DFT results

dried amorphous SiO2, with strained, exposed Si and 1.4 free OH per nm², C atom (in C5HF6O2; bonded to O and 2 C; one of 2 alike) of reacted hexafluoroacetylacetone (enol) (split into C5HF6O2 (on Si) and H (on O)), coverage 0.69 per nm² | PBEsol ΔSCF on r2SCAN+rVV10 geometries (remark: not checked against measurements; one small patch, and a learned potential made the glass; the surface is metastable, as it has a lower form; other products may be lower) | chemical shift in C 1s binding energy against C bonded to O and 2 C in gaseous 1,1,1,5,5,5-hexafluoro-2,4-pentanedione (bonds of 1.31, 1.36 and 1.52 Å to heavy atoms) -0.62 eV